DFT results

Compound  Space group  System  Method  Remark  Result
Pd4IrCo4  P63/mmc, No. 194  (0001)-oriented surface  r2SCAN meta-GGA  -  r²SCAN adsorption energy of O 1.89 eV
NiAu7In  P312  slab: large  r2SCAN meta-GGA  +1.00 eV on another face  r²SCAN adsorption energy of O 2.46 eV
Fe2NiAsTe2  P63/mmc, No. 194  (10-14)-oriented surface  r2SCAN meta-GGA  -  r²SCAN adsorption energy of O 0.62 eV; ΔE_OH* (r2SCAN) 0.01 eV; E_ads(O) − E_ads(OH) (r²SCAN) 0.61 eV
Co4IrPt4  C2/m  (001) surface, slab: large  r2SCAN meta-GGA  -  r²SCAN adsorption energy of O 1.25 eV
Nb4Ti4Sc2NaN11  P63mc, No. 186  (0001)-oriented surface  r2SCAN meta-GGA  -  r²SCAN adsorption energy of O -0.64 eV
Zr23ScN32  Pm, No. 6  -  r2SCAN meta-GGA  −1.87 eV on another face  r²SCAN adsorption energy of O 1.86 eV
Sc2GeS  R-3m, No. 166  (10-14)-oriented surface, slab: large  r2SCAN meta-GGA  -  r²SCAN adsorption energy of O -0.93 eV
AuPtPd  P4/nmm, No. 129  (001)-oriented surface, slab: large  r2SCAN meta-GGA  -  r²SCAN adsorption energy of O 2.93 eV; ΔE_OOH* (r2SCAN) 4.53 eV; E_ads(O) − E_ads(OOH) (r²SCAN) -1.60 eV
Pt3NiCo2  C2/m, No. 12  (110)-oriented surface, slab: large  r2SCAN meta-GGA  -  r²SCAN adsorption energy of O -0.34 eV
Ru2Ir3B3  P63/mmc  (10-10) surface, slab: large  r2SCAN meta-GGA  -  r²SCAN adsorption energy of O -0.57 eV
Pd2Co  I4/mmm, No. 139  (001)-oriented surface, slab: large  r2SCAN meta-GGA  -  r²SCAN adsorption energy of O 1.49 eV
Co8FeSc3  R3m, No. 160  (0001)-oriented surface  r2SCAN meta-GGA  -  r²SCAN adsorption energy of O -1.82 eV
TaScN2  P63/mmc, No. 194  (10-10)-oriented surface, slab: large  r2SCAN meta-GGA  -  r²SCAN adsorption energy of O -2.86 eV
Pd3S  Cmcm  (112) surface  r2SCAN meta-GGA  -  r²SCAN adsorption energy of O 1.58 eV; ΔE_OOH* (r2SCAN) 3.41 eV; E_ads(O) − E_ads(OOH) (r²SCAN) -1.83 eV
CoRh2Ge  Fm-3m, No. 225  (110)-oriented surface, slab: large  r2SCAN meta-GGA  -  r²SCAN adsorption energy of O 0.57 eV
Fe3CoN4  P-43m, No. 215  (111)-oriented surface, slab: large  r2SCAN meta-GGA  -  r²SCAN adsorption energy of O 0.83 eV
Hg2Pt3Ni2  Cmmm, No. 65  (100)-oriented surface, slab: large  r2SCAN meta-GGA  -  r²SCAN adsorption energy of O 2.30 eV; ΔE_OOH* (r2SCAN) 3.99 eV; E_ads(O) − E_ads(OOH) (r²SCAN) -1.69 eV
W10Ga2C9  P-6m2  (0001) surface, slab: large  r2SCAN meta-GGA  -  r²SCAN adsorption energy of O -1.22 eV
CoSn-type TlPt  -  (0001)-oriented surface, slab: large  r2SCAN meta-GGA  -  r²SCAN adsorption energy of O 1.49 eV
ZnNi3CaC  P6/mmm, No. 191  -  r2SCAN meta-GGA  −1.70 eV and −1.60 eV on other faces  r²SCAN adsorption energy of O -1.23 eV
Sn2Ni2Mn  P-3m1, No. 164  (0001)-oriented surface  r2SCAN meta-GGA  -  r²SCAN adsorption energy of O 0.80 eV
Ni5SiTe2  I4/mmm  (001) surface, slab: large  r2SCAN meta-GGA  -  r²SCAN adsorption energy of O 2.62 eV
PtTa7B8  Pmmn, No. 59  (001)-oriented surface  r2SCAN meta-GGA  -  r²SCAN adsorption energy of O 0.41 eV; ΔE_OH* (r2SCAN) 0.01 eV; E_ads(O) − E_ads(OH) (r²SCAN) 0.40 eV
Rh3In5GaTe  Fmm2  -  r2SCAN meta-GGA  -  r²SCAN adsorption energy of O 0.36 eV; ΔE_CO* (r2SCAN) -1.72 eV; E_ads(O) − E_ads(CO) (r²SCAN) 2.07 eV